First-principles data

We ran r2SCAN meta-GGA on substitutional Ca on the Ga site neighboring an O-site vacancy (Ca_Ga–V_O) in β-Ga2O3 (C2/m) (on the Ga site with 4 O neighbours at a mean 1.84 Å and the O site with 3 Ga neighbours at a mean 1.91 Å, net spin 2 μB at charge +3 and 1 μB at charge +2) (remark: one charge would lose its carrier to a band; the host also self-traps holes; from an extrapolated curve; such barriers missed their lab check, and real ones can be far lower) and found that its classical thermal barrier for hole capture from the 1D configuration-coordinate model, starting charge state +2 is 0.46 eV and its hole capture barrier from Marcus theory (initial charge state +2) is 0.44 eV.

When substitutional Fe on the Ti site (Fe_Ti) in rutile TiO2 (net spin 3 μB at charge +1 and 4 μB at charge 0) is calculated with HSE06 hybrid DFT (remark: one charge is never the lowest (negative U); the spin is unsure; a lower electronic state was found; depends on the cell's size; from an extrapolated curve; such barriers missed their lab check, and real ones can be far lower), the classical electron-capture energy barrier from the crossing of the configuration-coordinate curves, initial charge +1 is 0.66 eV and the electron capture barrier from Marcus theory (initial charge state +1) is 0.78 eV.

When a Ge substitutional neighboring F at an interstitial site (Ge_Si–F_i) in diamond cubic Si (net spin 1 μB at charge 0 and 0 μB at charge -1, in a metastable form at charge -1) is calculated with DD-r2SCAN (remark: one charge is never the lowest (negative U); it has rearranged away from the named sites; the pair isn't bound at some charges; one charge would lose its carrier to a band; from an extrapolated curve; such barriers missed their lab check, and real ones can be far lower), the classical thermal barrier for hole capture from the 1D configuration-coordinate model, starting charge state -1 is 1.70 eV.

When Fe on Ga's site next to a vacancy of Ga in wurtzite GaN (P63mc) (net spin 6 μB at charge -2 and 5 μB at charge -3, in a metastable form at charge -3) is calculated with r2SCAN meta-GGA (remark: the spin is unsure; a lower electronic state was found; from an extrapolated curve; such barriers missed their lab check, and real ones can be far lower), the classical thermal barrier for hole capture from the 1D configuration-coordinate model, starting charge state -3 is 2.27 eV.

We ran r2SCAN meta-GGA on an oxygen divacancy (V_O–V_O) in α-Al2O3 (net spin 0 μB at charge +2 and 1 μB at charge +1) (remark: such barriers missed their lab check, and real ones can be far lower) and found that its classical electron-capture energy barrier from the crossing of the configuration-coordinate curves, initial charge +2 is 2.33 eV, its electron capture barrier from Marcus theory (initial charge state +2) is 2.23 eV, its classical thermal barrier for hole capture from the 1D configuration-coordinate model, starting charge state +1 is 0.77 eV and its hole capture barrier from Marcus theory (initial charge state +1) is 0.72 eV.

When substitutional Mg on the Hf site neighboring H at an interstitial site (Mg_Hf–H_i) in ordered Hf0.5Zr0.5O2 (Pc) (net spin 0 μB at charge +1 and 1 μB at charge 0) is calculated with HSE06 hybrid DFT (remark: one charge is never the lowest (negative U); one vibration describes it poorly; from an extrapolated curve; such barriers missed their lab check, and real ones can be far lower), the classical electron-capture energy barrier from the crossing of the configuration-coordinate curves, initial charge +1 is 0.01 eV and the electron capture barrier from Marcus theory (initial charge state +1) is 0.00 eV.

When substitutional Mo on the Si site (Mo_Si) in 3C-SiC (net spin 1 μB at charge +1 and 2 μB at charge 0) is calculated with HISS (remark: such barriers missed their lab check, and real ones can be far lower), the classical electron-capture energy barrier from the crossing of the configuration-coordinate curves, initial charge +1 is 0.72 eV, the electron capture barrier from Marcus theory (initial charge state +1) is 0.68 eV and the hole capture barrier from Marcus theory (initial charge state 0) is 0.72 eV.

When substitutional W on the Hf site neighboring a Hf-site vacancy (W_Hf–V_Hf) in m-HfO2 (net spin 1 μB at charge -1 and 0 μB at charge -2) is calculated with DD-r2SCAN (remark: one charge is never the lowest (negative U); the host also self-traps holes; from an extrapolated curve; such barriers missed their lab check, and real ones can be far lower), the classical thermal barrier for hole capture from the 1D configuration-coordinate model, starting charge state -2 is 0.05 eV.

We ran HISS on substitutional Hg on the Ti site (Hg_Ti) in antiferrodistortive SrTiO3 (net spin 1 μB at charge -1 and 0 μB at charge -2) (remark: one charge is never the lowest (negative U); the carrier changes its orbital on the way; depends on the cell's size; may include a distortion of the host itself; from an extrapolated curve; such barriers missed their lab check, and real ones can be far lower) and found that its classical thermal barrier for hole capture from the 1D configuration-coordinate model, starting charge state -2 is 0.01 eV.

We ran HSE06 hybrid DFT on substitutional Be on the Al site neighboring a N-site vacancy (Be_Al–V_N) in wurtzite AlN (P6_3mc) (net spin 0 μB at charge 0 and 1 μB at charge -1) (remark: such barriers missed their lab check, and real ones can be far lower) and found that its classical electron-capture energy barrier from the crossing of the configuration-coordinate curves, initial charge 0 is 0.03 eV and its electron capture barrier from Marcus theory (initial charge state 0) is 0.03 eV.

When substitutional Tc on the Si site (Tc_Si) in alpha-quartz SiO2 (P3_221) (net spin 3 μB at charge 0 and 4 μB at charge -1) is calculated with r2SCAN meta-GGA (remark: from an extrapolated curve; such barriers missed their lab check, and real ones can be far lower), the classical thermal barrier for hole capture from the 1D configuration-coordinate model, starting charge state -1 is 1.52 eV.

When interstitial P in zinc-blende InP (F-43m) (net spin 0 μB at charge +1 and 1 μB at charge 0) is calculated with HSE06 hybrid DFT (remark: one vibration describes it poorly; such barriers missed their lab check, and real ones can be far lower), the classical electron-capture energy barrier from the crossing of the configuration-coordinate curves, initial charge +1 is 0.30 eV.